| compound | space group | system | method | remark | average DOS within approximately ±0.2 eV of the Fermi level [states/eV per atom] |
|---|---|---|---|---|---|
| Ti4CrMoPt2 | No. 123 | on the lattice of Ti4CrMoCo2 | MS-B86bl | doubtful: the cells may be in different spin or electronic states, so their differences needn't come from the stated change | 0.625 |